crystal & symmetry & system & theory & remark & result \\
\hline
ScIr$_2$O$_6$ & P4$_2$/mnm & double counting: following, bands: pbesol, kelvin: 600 & PBEsol+DMFT at 600 K, paramagnetic & - & band gap of the paramagnetic state from DMFT 0.0 eV; m*/m$_{band}$ (DMFT) 1.35; DMFT Sommerfeld coefficient per mole of formula units 14.7 mJ/(mol K²); largest persistent on-site moment along one axis in the paramagnetic DMFT solution 0.30 Bohr magnetons; largest equal-time local moment along one axis in DMFT 1.45 Bohr magnetons \\
Nb$_2$MnFe$_3$ & P6$_3$/mmc & - & r2SCAN+DMFT at 600 K with a fixed double counting, paramagnetic & - & band gap of the paramagnetic state from DMFT 0.0 eV; largest equal-time local moment along one axis in DMFT 2.17 Bohr magnetons; largest persistent on-site moment along one axis in the paramagnetic DMFT solution 0.61 Bohr magnetons \\
Sr$_2$NiCu & P6$_3$/mmc & - & PBEsol+DMFT at 600 K with a fixed double counting, paramagnetic & - & band gap of the paramagnetic state from DMFT 0.0 eV; m*/m$_{band}$ (DMFT) 1.11; DMFT Sommerfeld coefficient per mole of formula units 8.8 mJ/(mol K²); largest equal-time local moment along one axis in DMFT 0.86 Bohr magnetons; largest persistent on-site moment along one axis in the paramagnetic DMFT solution 0.06 Bohr magnetons \\
Ti$_6$C$_5$ & C2/m & - & PBEsol+DMFT at 600 K with a fixed double counting, paramagnetic & - & band gap of the paramagnetic state from DMFT 0.0 eV; m*/m$_{band}$ (DMFT) 1.11; DMFT Sommerfeld coefficient per mole of formula units 7.9 mJ/(mol K²); largest equal-time local moment along one axis in DMFT 1.51 Bohr magnetons; largest persistent on-site moment along one axis in the paramagnetic DMFT solution 0.06 Bohr magnetons \\
Nb$_3$Ga$_2$C & P4$_1$32 & - & PBEsol+DMFT at 600 K with a fixed double counting, paramagnetic & - & band gap of the paramagnetic state from DMFT 0.0 eV; m*/m$_{band}$ (DMFT) 1.10; DMFT Sommerfeld coefficient per mole of formula units 3.3 mJ/(mol K²); largest equal-time local moment along one axis in DMFT 1.69 Bohr magnetons; largest persistent on-site moment along one axis in the paramagnetic DMFT solution 0.00 Bohr magnetons \\
Ni$_3$Pd$_7$ & C2/m & u: 4.0, double counting: fixed, bands: pbesol, kelvin: 600 & PBEsol+DMFT at 600 K with U = 4 eV and a fixed double counting, paramagnetic & - & band gap of the paramagnetic state from DMFT 0.0 eV; m*/m$_{band}$ (DMFT) 1.54; DMFT Sommerfeld coefficient per mole of formula units 109.9 mJ/(mol K²); largest persistent on-site moment along one axis in the paramagnetic DMFT solution 0.56 Bohr magnetons; largest equal-time local moment along one axis in DMFT 1.13 Bohr magnetons \\
Ba$_3$CrN$_3$ & P6$_3$/m & j: 1.0, double counting: following, bands: r2scan, kelvin: 600 & r2SCAN+DMFT at 600 K with J = 1 eV, paramagnetic & - & band gap of the paramagnetic state from DMFT 0.0 eV; m*/m$_{band}$ (DMFT) 1.02; DMFT Sommerfeld coefficient per mole of formula units 3.6 mJ/(mol K²); largest persistent on-site moment along one axis in the paramagnetic DMFT solution 0.00 Bohr magnetons; largest equal-time local moment along one axis in DMFT 1.679 Bohr magnetons \\
MnAlB & Cmcm & double counting: fixed, bands: pbesol, kelvin: 600 & PBEsol+DMFT at 600 K with a fixed double counting, paramagnetic & - & band gap of the paramagnetic state from DMFT 0.0 eV; m*/m$_{band}$ (DMFT) 2.80; DMFT Sommerfeld coefficient per mole of formula units 25.6 mJ/(mol K²); largest persistent on-site moment along one axis in the paramagnetic DMFT solution 1.10 Bohr magnetons; largest equal-time local moment along one axis in DMFT 2.16 Bohr magnetons \\
MnFe$_2$Al$_3$ & P4/mmm & double counting: fixed, bands: r2scan, kelvin: 600 & r2SCAN+DMFT at 600 K with a fixed double counting, paramagnetic & - & band gap of the paramagnetic state from DMFT 0.0 eV; largest equal-time local moment along one axis in DMFT 2.57 Bohr magnetons \\
Co$_2$PS$_3$ & P2$_1$ & - & r2SCAN+DMFT at 600 K with a fixed double counting, paramagnetic & - & band gap of the paramagnetic state from DMFT 0.0 eV; largest equal-time local moment along one axis in DMFT 1.39 Bohr magnetons; largest persistent on-site moment along one axis in the paramagnetic DMFT solution 0.59 Bohr magnetons \\
Zr2Co21B6 & Fm-3m & double counting: fixed, kelvin: 600 & r2SCAN+DMFT at 600 K with a fixed double counting, paramagnetic & - & band gap of the paramagnetic state from DMFT 0.0 eV; largest persistent on-site moment along one axis in the paramagnetic DMFT solution 0.60 Bohr magnetons; largest equal-time local moment along one axis in DMFT 1.58 Bohr magnetons \\
Ti4NiBi2 & I4/mcm & - & r2SCAN+DMFT at 600 K with a fixed double counting, paramagnetic & - & band gap of the paramagnetic state from DMFT 0.0 eV; m*/m$_{band}$ (DMFT) 1.34; DMFT Sommerfeld coefficient per mole of formula units 23.4 mJ/(mol K²); largest equal-time local moment along one axis in DMFT 1.64 Bohr magnetons; largest persistent on-site moment along one axis in the paramagnetic DMFT solution 0.26 Bohr magnetons \\
NdCo9Ga4 & I4/mcm & u: 7.9, double counting: fixed, bands: r2scan, kelvin: 600 & r2SCAN+DMFT at 600 K with U = 7.9 eV and a fixed double counting, paramagnetic & 4f levels left out; 4f moments left out & band gap of the paramagnetic state from DMFT 0.0 eV; largest persistent on-site moment along one axis in the paramagnetic DMFT solution 0.55 Bohr magnetons; largest equal-time local moment along one axis in DMFT 1.53 Bohr magnetons \\
YFe$_4$Si$_2$ & Pnnm & - & PBEsol+DMFT at 600 K with a fixed double counting, paramagnetic & - & band gap of the paramagnetic state from DMFT 0.0 eV; m*/m$_{band}$ (DMFT) 3.10; DMFT Sommerfeld coefficient per mole of formula units 121.2 mJ/(mol K²); largest equal-time local moment along one axis in DMFT 2.19 Bohr magnetons; largest persistent on-site moment along one axis in the paramagnetic DMFT solution 1.50 Bohr magnetons \\
Sc2WC2 & C2/c & - & PBEsol+DMFT at 600 K with a fixed double counting, paramagnetic & - & band gap of the paramagnetic state from DMFT 0.0 eV; m*/m$_{band}$ (DMFT) 1.02; DMFT Sommerfeld coefficient per mole of formula units 5.0 mJ/(mol K²); largest equal-time local moment along one axis in DMFT 1.69 Bohr magnetons; largest persistent on-site moment along one axis in the paramagnetic DMFT solution 0.06 Bohr magnetons \\
Ti$_5$TaC$_6$ & C2/m & - & r2SCAN+DMFT at 600 K with a fixed double counting, paramagnetic & - & band gap of the paramagnetic state from DMFT 0.0 eV; m*/m$_{band}$ (DMFT) 1.05; DMFT Sommerfeld coefficient per mole of formula units 5.4 mJ/(mol K²); largest equal-time local moment along one axis in DMFT 1.48 Bohr magnetons; largest persistent on-site moment along one axis in the paramagnetic DMFT solution 0.01 Bohr magnetons \\
TiMoAs2 & Pmc21 & - & r2SCAN+DMFT at 600 K with a fixed double counting, paramagnetic & - & band gap of the paramagnetic state from DMFT 0.0 eV; m*/m$_{band}$ (DMFT) 1.14; instantaneous local moment (DFT+DMFT) 1.732 Bohr magnetons; local magnetic moment at long times in dynamical mean-field theory 0.13 Bohr magnetons \\
Ag$_3$MoTe$_4$ & P$\bar{4}$3m & double counting: fixed, kelvin: 600 & PBEsol+DMFT at 600 K with a fixed double counting, paramagnetic & - & band gap of the paramagnetic state from DMFT 0.0 eV; m*/m$_{band}$ (DMFT) 1.77; DMFT Sommerfeld coefficient per mole of formula units 44.5 mJ/(mol K²); largest persistent on-site moment along one axis in the paramagnetic DMFT solution 1.00 Bohr magnetons; largest equal-time local moment along one axis in DMFT 1.98 Bohr magnetons \\
Fe$_3$Co$_4$Si & I4/mmm & - & PBEsol+DMFT at 600 K with a fixed double counting, paramagnetic & - & band gap of the paramagnetic state from DMFT 0.0 eV; largest equal-time local moment along one axis in DMFT 2.72 Bohr magnetons; largest persistent on-site moment along one axis in the paramagnetic DMFT solution 2.48 Bohr magnetons \\
FeCoPd6 & P4/mmm & double counting: fixed, bands: r2scan, kelvin: 600 & r2SCAN+DMFT at 600 K with a fixed double counting, paramagnetic & - & band gap of the paramagnetic state from DMFT 0.0 eV; local magnetic moment at long times in dynamical mean-field theory 3.06 Bohr magnetons; largest equal-time local moment along one axis in DMFT 3.17 Bohr magnetons \\
Cs$_2$CoSe$_2$ & Ibam & - & PBEsol+DMFT at 600 K with a fixed double counting, paramagnetic & - & band gap of the paramagnetic state from DMFT 0.3 eV; largest equal-time local moment along one axis in DMFT 2.37 Bohr magnetons; largest persistent on-site moment along one axis in the paramagnetic DMFT solution 2.27 Bohr magnetons \\
HfTaFe$_4$ & P$\bar{3}$m1 & - & PBEsol+DMFT at 600 K with a fixed double counting, paramagnetic & - & band gap of the paramagnetic state from DMFT 0.0 eV; m*/m$_{band}$ (DMFT) 1.95; DMFT Sommerfeld coefficient per mole of formula units 52.3 mJ/(mol K²); largest equal-time local moment along one axis in DMFT 1.99 Bohr magnetons; largest persistent on-site moment along one axis in the paramagnetic DMFT solution 0.81 Bohr magnetons \\
Fe$_7$Ga & I4/mmm & - & r2SCAN+DMFT at 600 K with a fixed double counting, paramagnetic & - & band gap of the paramagnetic state from DMFT 0.0 eV; largest equal-time local moment along one axis in DMFT 2.60 Bohr magnetons; largest persistent on-site moment along one axis in the paramagnetic DMFT solution 2.30 Bohr magnetons \\
Ti$_2$MnRh & Fm$\bar{3}$m & double counting: fixed, bands: pbesol, kelvin: 600 & PBEsol+DMFT at 600 K with a fixed double counting, paramagnetic & - & band gap of the paramagnetic state from DMFT 0.0 eV; m*/m$_{band}$ (DMFT) 1.20; DMFT Sommerfeld coefficient per mole of formula units 3.1 mJ/(mol K²); largest persistent on-site moment along one axis in the paramagnetic DMFT solution 0.10 Bohr magnetons; largest equal-time local moment along one axis in DMFT 1.86 Bohr magnetons \\
Fe$_3$Ir$_{13}$ & Amm2 & - & PBEsol+DMFT at 600 K with a fixed double counting, paramagnetic & - & band gap of the paramagnetic state from DMFT 0.0 eV; m*/m$_{band}$ (DMFT) 2.08; DMFT Sommerfeld coefficient per mole of formula units 90.3 mJ/(mol K²); largest equal-time local moment along one axis in DMFT 2.43 Bohr magnetons; local magnetic moment at long times in dynamical mean-field theory 1.75 Bohr magnetons \\
GdCoAl$_4$ & Pmma & - & r2SCAN+DMFT at 600 K with a fixed double counting, paramagnetic & - & band gap of the paramagnetic state from DMFT 0.0 eV; m*/m$_{band}$ (DMFT) 1.09; DMFT Sommerfeld coefficient per mole of formula units 4.6 mJ/(mol K²); largest equal-time local moment along one axis in DMFT 1.28 Bohr magnetons; largest persistent on-site moment along one axis in the paramagnetic DMFT solution 0.04 Bohr magnetons \\
V$_2$RuPt & Cmmm & - & PBEsol+DMFT at 600 K with a fixed double counting, paramagnetic & - & band gap of the paramagnetic state from DMFT 0.0 eV; m*/m$_{band}$ (DMFT) 1.27; DMFT Sommerfeld coefficient per mole of formula units 8.1 mJ/(mol K²); instantaneous local moment (DFT+DMFT) 1.897 Bohr magnetons; local magnetic moment at long times in dynamical mean-field theory 0.28 Bohr magnetons \\
YNi$_2$P$_2$ & I4/mmm & - & PBEsol+DMFT at 600 K with a fixed double counting, paramagnetic & - & band gap of the paramagnetic state from DMFT 0.0 eV; m*/m$_{band}$ (DMFT) 1.17; DMFT Sommerfeld coefficient per mole of formula units 4.5 mJ/(mol K²); largest equal-time local moment along one axis in DMFT 0.97 Bohr magnetons; largest persistent on-site moment along one axis in the paramagnetic DMFT solution 0.00 Bohr magnetons \\
TaVC & P3m1 & - & r2SCAN+DMFT at 600 K with a fixed double counting, paramagnetic & - & band gap of the paramagnetic state from DMFT 0.0 eV; m*/m$_{band}$ (DMFT) 1.10; instantaneous local moment (DFT+DMFT) 1.741 Bohr magnetons; local magnetic moment at long times in dynamical mean-field theory 0.10 Bohr magnetons \\
Co2Ni5 & C2/c & - & r2SCAN+DMFT at 600 K with a fixed double counting, paramagnetic & - & band gap of the paramagnetic state from DMFT 0.0 eV; largest equal-time local moment along one axis in DMFT 1.63 Bohr magnetons; largest persistent on-site moment along one axis in the paramagnetic DMFT solution 0.96 Bohr magnetons \\
CaF2-type NiSi$_2$ & - & - & PBEsol+DMFT at 600 K with a fixed double counting, paramagnetic & - & band gap of the paramagnetic state from DMFT 0.0 eV; m*/m$_{band}$ (DMFT) 1.08; DMFT Sommerfeld coefficient per mole of formula units 2.1 mJ/(mol K²); largest equal-time local moment along one axis in DMFT 0.98 Bohr magnetons; largest persistent on-site moment along one axis in the paramagnetic DMFT solution 0.02 Bohr magnetons \\
TiNb$_2$C$_3$ & C2/c & double counting: fixed, bands: pbesol, kelvin: 600 & PBEsol+DMFT at 600 K with a fixed double counting, paramagnetic & - & band gap of the paramagnetic state from DMFT 0.0 eV; m*/m$_{band}$ (DMFT) 1.07; DMFT Sommerfeld coefficient per mole of formula units 5.1 mJ/(mol K²); local magnetic moment at long times in dynamical mean-field theory 0.08 Bohr magnetons; instantaneous local moment (DFT+DMFT) 1.65 Bohr magnetons \\